DFT results

Within transition-state theory on HSE06-D3(BJ)//r2SCAN+rVV10, the reaction O-H* + MoO2Cl2 → O-MoO2Cl* + HCl at a full inhibitor layer of tris(dimethylamino)(methyl)silane (bound by SiMe(NMe2)3 + H* → SiC5H15N2* + C2H7N; 1.4 per nm²) on a-SiO2 with an OH site density of 4.1 sites/nm² (1.45 nm² supercell, gas pressure 10 Pa) (remark: not checked against measurements; one patch of a glass that a learned potential made; the slab has a lower form; with estimated vibrations) is found to have a log10(net TOF / s⁻¹) at 250 °C, without competing reactions of -1.0, a log10(net TOF / s⁻¹) at 400 °C, without competing reactions of -1.1 and a log10(net TOF / s⁻¹) at 550 °C, without competing reactions of -1.1.